According to r2SCAN with HSE06 band edges + a hydrogenic model with r2SCAN's band mass, interstitial Ta in alpha-Ga2O3 (R-3c) (remark: a lower state may be missing; spin-orbit coupling matters here, and is left out; less sure for a partly filled d or f shell; the host's gap may be too narrow) has a trap level Et − Ev (+2/+1) of 4.57 eV, a trap depth Ec − Et (+2/+1) of 0.07 eV, a trap level Et − Ev (+1/0) of 4.62 eV and a trap depth Ec − Et (+1/0) of 0.02 eV.
According to ωB97M-V//r2SCAN+rVV10 with a CCSD(T) cluster correction, the etch step (*Ge)(*GeH)(*Si)SiH + HF(g) + H2O(g) → (*Ge)(*GeH)(*Si)SiF + H2(g) + H2O(g) (HF replacing H, with H2O as the proton's relay) on (100)-(2×1) Si0.5Ge0.5 with one H on each dimer atom (Si site, starting bonds (Å): H 1.49, Si 2.36, Ge 2.40, Ge 2.45, cell 1.22 nm²) (remark: r2SCAN+rVV10 missed its lab check on barriers; one random arrangement of the alloy) has a forward activation barrier starting from the adsorbed reactant of 1.39 eV, an apparent activation barrier relative to the separated reactants of 0.73 eV, a transition-state energy relative to the adsorbed products of 2.07 eV and an overall activation energy with desorption included, taken as the largest climb from any state to a later one of 1.39 eV.
At the HSE06 ΔSCF on r2SCAN+rVV10 geometries level, a Si atom (bonded to 2 H and 2 I, and to N of the surface) of intact adsorbed SiH2I2 on β-Si3N4 (0001) facet functionalized with NH2 at 6.0/nm² and NH at 6.0/nm² (at a coverage of 0.67/nm²) (remark: its lab check passed, but had no case like this) shows a binding energy Eb of the silicon 2p3/2 level with respect to the vacuum level of the surface without adsorbates (calibrated to one measured line) of 105.32 eV and a Si 2p3/2 core-level shift with respect to the substrate line of 0.64 eV.
At the DFT-HSE06 level, Sc on La's site in hexagonal La2O3 (P-3m1) (in its lowest form at each charge) (remark: the supercell may bias an open shell's anisotropy; unreliable, as a carrier is only weakly bound; not checked against measurements) shows a lowest eigenvalue of the elastic dipole tensor in charge state -1, with the Fermi level at the VBM (positive for lattice expansion) of -3.7 eV, an intermediate principal double-force moment of the defect (elastic dipole, positive = expansive), charge -1, Fermi level at the top of the valence band of -2.5 eV and a largest principal elastic dipole component, q = -1, Fermi level referenced to and set at the VBM (positive sign for lattice dilation) of -0.7 eV.
At the DFT-r2SCAN level, a Fe interstitial defect in α-Al2O3 (R-3c, rhombohedral) shows a d_min(Fe–O), q = +4 of 1.86 Å, a d_min(Fe–O), q = +3 of 1.89 Å, a d_min(Fe–O), q = +2 of 1.95 Å, a d_min(Fe–O), q = 0 of 2.11 Å and a d_min(Fe–O), q = -2 of 2.12 Å.
At the scalar-relativistic ωB97M-V level, an isolated pair of neutral As and In atoms (lowest electronic state found, relative to the separate atoms) (remark: not checked against measurements) shows a V(r = 1.3 Å) of 45.21 eV, a V(r = 1.4 Å) of 29.10 eV, a V(r = 1.5 Å) of 18.62 eV, a V(r = 1.6 Å) of 11.69 eV, a V(r = 1.8 Å) of 4.051 eV and a V(r = 2 Å) of 0.788 eV.
At the r2SCAN+rVV10 level, an F atom (bonded to Si of the surface; one of 2 alike) of reacted SF4 (split into F2S (on Si) and 2 × F (on Si)) on H–Si(100)(2×1) with one Si–H bond per dimer atom (at a coverage of 0.85/nm²) (remark: other products may be lower) shows a bond length between adsorbate F and surface Si of 1.61 Å and a height above the topmost non-hydrogen atom of the adsorbate-free surface of 2.7 Å.
At the binary-encounter-Bethe (BEB) theory on Hartree-Fock orbitals with an ωB97M-V threshold level, gaseous F2 (name: fluorine) (remark: not checked against measurements) shows a kiz (Maxwellian, Te = 2 eV) of 3.2e-18 m³/s, a kiz (Maxwellian, Te = 3 eV) of 6.4e-17 m³/s, a kiz (Maxwellian, Te = 5 eV) of 8.6e-16 m³/s and a kiz (Maxwellian, Te = 10 eV) of 8e-15 m³/s.
At the r2SCAN with half a core hole level, an O atom (neighbours Ga at 1.93 Å (which has 5 O), In at 2.13 Å (6 O), In at 2.16 Å (6 O), Zn at 2.31 Å (5 O)) in amorphous phase of In-Ga-Zn-O with 3:1:2 cation stoichiometry (quenched, defect-free, sample ID 1, 1 eV broadening applied, energy calibrant: measured ZnO peak) (remark: not checked against measurements; a learned potential made the glass) shows an O K-edge XANES peak height (absolute cross section, peak 1 of 3) of 0.92 Mb, a peak absorption cross section at the oxygen K edge (2nd peak out of 3) of 0.94 Mb and an oxygen K-edge X-ray absorption cross section at peak 3 of 3 of 1.18 Mb.
At the LAK on r2SCAN geometries level, an In atom (neighbours O at 2.19, 2.20, 2.21, 2.21, 2.23 and 2.29 Å; nearest metal Zn at 3.25 Å; 3.28 Å from the defect) at interstitial H (charge 0; as H on metal; nearest metals Zn at 1.8 Å, Zn at 1.9 Å, In at 2.0 Å, Zn at 2.4 Å and Ga at 3.2 Å) in amorphous phase of In-Ga-Zn-O with 2:1:1 cation stoichiometry (remark: a learned potential made the glass; the isotropic part lacks core polarization; this form is never the stable one in HSE06) shows an A_iso(¹¹⁵In) of -41.7 MHz, an A_min(¹¹⁵In) (hyperfine principal value of smallest magnitude) of -41.0 MHz, an intermediate-magnitude principal value of the ¹¹⁵In hyperfine tensor of -41.6 MHz and an A_max(¹¹⁵In) (hyperfine principal value of largest magnitude) of -42.5 MHz.
At the transition-state theory on HSE06-D3(BJ)//r2SCAN+rVV10 level, the reaction O-H* + HfCp2Me2 → O-Hf(C5H5)2Me* + CH4 (HfCp2Me2 = bis(cyclopentadienyl)dimethylhafnium) at a full inhibitor layer of (dimethylamino)trimethylsilane (bound by SiMe3(NMe2) + H* → SiC3H9* + C2H7N; 2.5 per nm²) on amorphous HfO2 surface with an OH density of 6.7 nm⁻² (surface cell area 1.19 nm², p = 10 Pa) (remark: not checked against measurements; one patch of a glass that a learned potential made; with estimated vibrations) shows a log10 of the site-normalized net reaction rate in s⁻¹ at 150 °C, with competing channels neglected of -19.0, a log10 of the site-normalized net reaction rate in s⁻¹ at 250 °C, with competing channels neglected of -15.9 and a log10 of the site-normalized net reaction rate in s⁻¹ at 350 °C, with competing channels neglected of -13.7.
At the rev-vdW-DF2 level, HCHO_ad → CH2_ad + O_ad on δ-Ni2Si (100) (Ni-terminated, axes b < a < c) (remark: not checked against measurements) shows a reaction energy with each species adsorbed separately of -0.51 eV.
At the r2SCAN ΔSCF on r2SCAN+rVV10 geometries level, a C atom (bonded to 3 H and C) of intact adsorbed Pt(MeCp)Me3 on pristine TiN (100) facet (at a coverage of 0.86/nm²) (remark: its lab check passed, but had no case like this; partly dissociated, with a bond stretched by over 18%) shows a C 1s core-level binding energy relative to EF (calibrated against one experimental peak) of 285.80 eV.
At the DFT-r2SCAN level, (100) cleavage of cubic CoSi2 (Fm-3m, cubic) (cubic fluorite phase) (remark: this method missed its lab check; r2SCAN probably overstates the clean faces' magnetism; leaves out plastic flow and lattice trapping) shows a lowest mode-I Griffith critical stress intensity KG among all crack-front directions of 1.03 MPa m^0.5 and a Griffith fracture toughness K_Ic (max. over crack front orientations) of 1.06 MPa m^0.5.
At the HSE06-D3//r2SCAN+rVV10 level, SiMe3(OEt) adsorbed on amorphous SiO2 with 4.1 F per nm² (coverage 0.69 per nm², intact) (remark: not checked against measurements; one small patch, and a learned potential made the glass; the surface is metastable, as it has a lower form) shows an adsorption energy (negative if bound) of -0.73 eV.
At the BEEF-vdW on rescaled rev-vdW-DF2 geometries level, a single Sb dopant replacing a host atom 1.8 Å under the Cu(100) surface (remark: the same calculation in rev-vdW-DF2 missed its lab check on pure metals; metastable, as a structure with a displaced host atom lies lower) shows an E_form(Sb_Cu) with respect to SbH3(g) − 3/2 H2(g) and solid Cu of -0.61 eV and an energy of segregation from the corresponding site 5.4 Å deep to this site (negative if favorable) of 0.25 eV.